Simulation summary

Q: What does ωB97M-V/SMD//B3LYP-D4 with no outer waters give for the aqueous conversion of [V(C6H4O2)(H2O)4]⁺ (octahedral, triplet, ligand bound by 2 phenolic O) to [V(C6H5O2)(OH)(H2O)4]⁺ (octahedral, triplet, ligand bound by 1 phenolic O, protonated at phenolic O) (balanced by liquid water; ligand, in any protonation state: catecholate) (remark: not checked against measurements)?
A: The standard Gibbs free energy change at 25 °C is 20.6 kJ/mol.

Q: What does harmonic transition-state theory on rev-vdW-DF2 give for CO dissociation (CO* → C* + O*) on Mo(110) with atomic chlorine preadsorbed at 8.9 nm⁻² (1.12 nm² cell) (remark: this method missed its lab check on clean surfaces' barriers; the barrier may be too high, as the path starts above the reactants' lowest state)?
A: The log10 of the forward rate coefficient in s⁻¹ at 200 °C is -1.8, the log10 of the forward rate coefficient in s⁻¹ at 300 °C is 0.6 and the log10 of the forward rate coefficient in s⁻¹ at 400 °C is 2.4.

Q: What does DFT-HSE06 give for oxygen hopping between interstitial positions in CdTe (path: the lowest for long-range travel, charge 0) (remark: a rival form or path lies close; not checked against measurements)?
A: The migration volume ΔV$_m$ = ∂E$_m$/∂P is -4.6 Å³, the biaxial strain sensitivity of the activation energy for migration, (001) plane, tension positive, signed minimum over orientations is -12 meV/%, the rate of change of the diffusion barrier with equibiaxial tensile strain in the (001) plane, highest value over orientations is 48 meV/%, the lower limit over orientations of the slope of hopping barrier versus tensile strain, uniaxial loading along [110] is -6 meV/% and the highest change in migration barrier per unit tensile strain over all orientations, uniaxial stress along [110] is 32 meV/%.

Q: What does HSE06 on r2SCAN+rVV10 geometries give for Cd_Zn at the 180° (21$\bar{3}$0) domain wall in wurtzite ZnO (an IDB* with a kink every 2½ cells, whose step moves those kinks, charge 0, one defect per 89 Å² of wall) (remark: not checked against measurements)?
A: The migration barrier for the domain-wall step through the defect, easier direction is 0.437 eV, the domain-wall step barrier through the defect, harder direction is 0.441 eV, the overall energy barrier for the domain wall to pass the defect, easier direction is 0.567 eV, the overall migration barrier of the domain wall past the defect in the harder direction is 0.576 eV and the pristine-wall migration barrier for the same area of wall is 0.486 eV.

Task: estimate the r2SCAN+rVV10 result for the removal of one surface atom as NH3(g) on amorphous Si2N2O with 1.7 NH2, 3.4 OH and 3.4 NH per nm², after adsorbing 3.4 HF per nm² (1.18 nm² cell) (remark: not checked against measurements; a rebuilt layer, which a real surface needn't reach; an upper bound; one patch of a glass that a learned potential made; the starting surface has a lower form).
Answer: energy required for removal at the least strongly held site found, any ligands being taken from the surface 0.59 eV

Q: What does r2SCAN molecular dynamics give for the recoil ejection of NH from the surface of β-Si3N4(0001) with 6.0 F and 6.0 NH per nm² (kick 25° from the outward normal at a random open azimuth to the group NH as a whole, which has 2 N-Si bonds to the surface and whose N lies 1.32 Å below the highest atom, 1.50 nm² cell at 0 K, one trajectory after a recoil of 11.47 eV)?
A: The change in NH height from 0 to 63.46 fs is 3.51 Å.

Task: estimate the dielectric-dependent range-separated hybrid r2SCAN result for Si on Ge's site in free-standing monolayer GeS (puckered) (remark: an unsure charge correction; a charge is only barely stable; such values missed their lab check).
Answer: ε(0/2-) − E$_v$ 3.05 eV, E$_c$ − ε(0/2-) 0.41 eV and ε(0/-2) vs. vacuum -3.09 eV

Task: estimate the RPBE result for TaAl$_3$ in #139 (D022 structure, in biaxial tension in (100), equal strains in the plane, free along its normal).
Answer: average in-plane true stress at 0.8% biaxial strain 2.03 GPa, average in-plane true stress at 2% biaxial strain 4.79 GPa, average in-plane true stress at 4% biaxial strain 8.63 GPa, average in-plane true stress at 6% biaxial strain 11.5 GPa and average in-plane true stress at 8% biaxial strain 13.4 GPa

Task: estimate the DFT-HSE06 result for interstitial H (charge 0; as H on metal; nearest metals Zn at 1.7 Å, Zn at 1.8 Å, In at 3.0 Å, Zn at 3.1 Å and Ga at 3.5 Å) in InGaZnO$_4$ (amorphous, low density, 5.24 g/cm³) (remark: not checked against measurements; a learned potential made the glass; the structure isn't a minimum in HSE06).
Answer: ΔE vs. mean of neighbouring charge states (positive if this form is never stable, hydride at -1 only) 2.42 eV

Task: estimate the DFT-r2SCAN result for an O atom (bonded to 3 In; 3.16 Å from the defect) at interstitial H (charge -1; as H on metal; nearest metals Ga at 1.7 Å, Ga at 2.0 Å, In at 3.1 Å, In at 3.1 Å and In at 3.3 Å) in amorphous In-Ga oxide (In:Ga = 1:1) (remark: such values missed their lab check; a learned potential made the glass; usually not the lowest form at this charge).
Answer: ¹⁷O QCC (C_Q) 6.10 MHz and electric field gradient asymmetry parameter 0.38

Q: What does r2SCAN on r2SCAN+rVV10 geometries give for a surface In atom (bonded to 5 O; 1.3 Å below the adsorbate-free surface's top heavy atom) beside reacted SiMe3Cl (split into C3H9Si (on O) and Cl (on In)) on hydroxylated bixbyite In$_2$O$_3$(111) substrate with 3.4 × 10¹⁴ bridging OH groups/cm² (coverage 0.56 per nm²) (remark: other products may be lower)?
A: The initial-state Bader charge of In (no core hole) is 1.93 e and the Bader charge on In in the core-hole state, including the charge of the hole is 2.35 e.

Q: What does r2SCAN with HSE06 band edges give for hydrogen incorporated on the antimony sublattice (H$_\text{Sb}$) in Al$_8$SbAs$_7$ in #216 (an ordered alloy)?
A: The ε(2+/0) − E$_v$ is 0.65 eV and the E$_c$ − ε(2+/0) is 1.00 eV.